Simulation summary

When In/RuAl(110) (single adatom, bare surface) is calculated with rev-vdW-DF2 (remark: the same calculation in r2SCAN+rVV10 missed its lab check on barriers), the hopping diffusion barrier in the easiest direction is 0.317 eV and the hopping diffusion barrier in the second easiest direction is 0.618 eV.
When a single Mn adatom on W(110) under 1.5% of biaxial tension is calculated with PBEsol (remark: not checked against measurements), the hopping diffusion barrier in the easiest direction is 0.413 eV.
We ran HSE06//r2SCAN+rVV10 on an isolated Fe adatom on single-layer MoSe2 (remark: the same calculation in r2SCAN+rVV10 missed its lab check on barriers; assumes that the spin changes freely along the path) and found that its hopping diffusion barrier in the easiest direction is 0.106 eV.
We ran PBEsol on a single palladium atom on the (10-10) face of ruthenium (remark: the same calculation in r2SCAN+rVV10 missed its lab check on barriers) and found that its hopping diffusion barrier in the easiest direction is 0.335 eV and its hopping diffusion barrier in the second easiest direction is 1.217 eV.
When an isolated Ta adatom on Cu(111) under 1.5% biaxial tensile strain is calculated with r2SCAN+rVV10 (remark: not checked against measurements), the hopping diffusion barrier in the easiest direction is 0.032 eV.
We ran RPBE on a single Sn adatom on bare β-Mo2N(001) (remark: the same calculation in r2SCAN+rVV10 missed its lab check on barriers) and found that its hopping diffusion barrier in the easiest direction is 0.916 eV.
We ran r2SCAN+rVV10 on O/NiAl(110) (single adatom, bare surface) (remark: this method missed its lab check on barriers) and found that its hopping diffusion barrier in the easiest direction is 0.977 eV.
When an isolated F atom adsorbed on the basal plane of single-layer 1T-HfSe2 is calculated with PBEsol (remark: the same calculation in r2SCAN+rVV10 missed its lab check on barriers), the hopping diffusion barrier in the easiest direction is 0.814 eV.
We ran PBEsol on a single Zn adatom on bare monoclinic HfO2(-111) (remark: the same calculation in r2SCAN+rVV10 missed its lab check on barriers) and found that its hopping diffusion barrier in the easiest direction is 0.269 eV and its hopping diffusion barrier in the second easiest direction is 0.274 eV.
We ran rev-vdW-DF2 on a single Sn adatom on monolayer 1T-SnS2 (remark: the same calculation in r2SCAN+rVV10 missed its lab check on barriers) and found that its hopping diffusion barrier in the easiest direction is 0.322 eV.
When Sb/ZrN(100) (single adatom, bare surface) is calculated with r2SCAN+rVV10 (remark: this method missed its lab check on barriers; the program warned about an electronic state), the hopping diffusion barrier in the easiest direction is 0.849 eV.
We ran PBEsol on a single Re adatom on monolayer 1T-HfS2 (remark: the same calculation in r2SCAN+rVV10 missed its lab check on barriers) and found that its hopping diffusion barrier in the easiest direction is 0.758 eV.
When an isolated B atom on pristine Pnma-NiSi(010) (b < a, c) is calculated with RPBE (remark: the same calculation in r2SCAN+rVV10 missed its lab check on barriers; it lies within the top layers, so is no ordinary adatom; probably depends on the cell's size; the thin slab distorts; the surface is metastable, as it has a lower form), the hopping diffusion barrier in the easiest direction is 0.977 eV and the hopping diffusion barrier in the second easiest direction is 1.194 eV.
We ran PBEsol on an adsorbed W monomer on compressively strained Pt(111) (3%, biaxial) (remark: not checked against measurements) and found that its hopping diffusion barrier in the easiest direction is 0.152 eV and its barrier for exchange with a surface atom is 0.968 eV.
We ran rev-vdW-DF2 on one Ni atom adsorbed on Si(111) with each topmost Si atom capped by a single F (remark: the same calculation in r2SCAN+rVV10 missed its lab check on barriers; it lies within the top layers, so is no ordinary adatom; the saddle lies beneath the surface; an idealized termination) and found that its hopping diffusion barrier in the easiest direction is 0.179 eV.